Computed values

| Crystal | Space group | System | Functional | Result |
|---|---|---|---|---|
| L12 VPt3 | - | Cr(V) center, 1 in 8 | PBEsol+DMFT | largest screened d-shell local moment in the paramagnetic phase 4.099 Bohr magnetons; largest unscreened (instantaneous) d-shell local moment 4.221 Bohr magnetons |
| half-Heusler TiPtGe | F-43m | Be(Pt) center, 1 in 8 | PBEsol+DMFT | largest screened d-shell local moment in the paramagnetic phase 0.262 Bohr magnetons; largest unscreened (instantaneous) d-shell local moment 1.606 Bohr magnetons |
| SmCoGe (100) | Pnma | 10.9 Å film | PBEsol+DMFT | largest screened d-shell local moment in the paramagnetic phase 0.200 Bohr magnetons; largest unscreened (instantaneous) d-shell local moment 1.454 Bohr magnetons; QP mass enhancement 1.246 |
| FeCo2NiSe6 | R3 | Cd(Co) center (site 1 of 2), 1 in 6 | PBEsol+DMFT | largest screened d-shell local moment in the paramagnetic phase 1.232 Bohr magnetons; largest unscreened (instantaneous) d-shell local moment 2.096 Bohr magnetons |
| Fe4Co5 (100) | I4/mmm | 8.4 Å film | PBEsol+DMFT | largest screened d-shell local moment in the paramagnetic phase 2.794 Bohr magnetons; largest unscreened (instantaneous) d-shell local moment 2.928 Bohr magnetons |
| A15 V3As | Pm-3n | - | PBEsol+DMFT | largest screened d-shell local moment in the paramagnetic phase 0.129 Bohr magnetons; largest unscreened (instantaneous) d-shell local moment 1.858 Bohr magnetons; QP mass enhancement 1.256 |
| MnPt3 (0001) | P6_3/mmc | 6.7 Å film | PBEsol+DMFT | largest screened d-shell local moment in the paramagnetic phase 4.122 Bohr magnetons; largest unscreened (instantaneous) d-shell local moment 4.202 Bohr magnetons |
| Nb4VC2N3 | P3m1 | Fe(V) center, 1 in 4 | PBEsol+DMFT | largest screened d-shell local moment in the paramagnetic phase 0.255 Bohr magnetons; largest unscreened (instantaneous) d-shell local moment 1.788 Bohr magnetons |
| K2VBr6 (001) | C2/m | 5.9 Å film | PBEsol+DMFT | largest screened d-shell local moment in the paramagnetic phase 1.130 Bohr magnetons; largest unscreened (instantaneous) d-shell local moment 1.743 Bohr magnetons |
| Cr3WMo2C6 | P3m1 | V(Mo)^{0} center (site 1 of 2), 48-atom cell | PBEsol+DMFT | largest screened d-shell local moment in the paramagnetic phase 0.098 Bohr magnetons; largest unscreened (instantaneous) d-shell local moment 1.857 Bohr magnetons |
| GdPd2Ge2 | Fmmm | - | PBEsol+DMFT | largest screened d-shell local moment in the paramagnetic phase 0.016 Bohr magnetons; largest unscreened (instantaneous) d-shell local moment 0.749 Bohr magnetons; QP mass enhancement 1.014 |
| FePt3Ni8 | P2/m | - | PBEsol+DMFT | largest screened d-shell local moment in the paramagnetic phase 2.706 Bohr magnetons; largest unscreened (instantaneous) d-shell local moment 2.898 Bohr magnetons |
| Fe6BSiGe | P-6 | - | PBEsol+DMFT | largest screened d-shell local moment in the paramagnetic phase 1.512 Bohr magnetons; largest unscreened (instantaneous) d-shell local moment 2.136 Bohr magnetons; QP mass enhancement 3.447 |
| InCrO3 | R-3 | - | PBEsol+DMFT | largest screened d-shell local moment in the paramagnetic phase 2.928 Bohr magnetons; largest unscreened (instantaneous) d-shell local moment 3.062 Bohr magnetons |
| L12 PtNi3 | Pm-3m | Zr(Ni) center, 1 in 24 | PBEsol+DMFT | largest screened d-shell local moment in the paramagnetic phase 0.415 Bohr magnetons; largest unscreened (instantaneous) d-shell local moment 1.059 Bohr magnetons |
| NbTi2C3 | P-3m1 | V(Ti)^{0} center, 24-atom cell | PBEsol+DMFT | largest screened d-shell local moment in the paramagnetic phase 0.077 Bohr magnetons; largest unscreened (instantaneous) d-shell local moment 1.638 Bohr magnetons |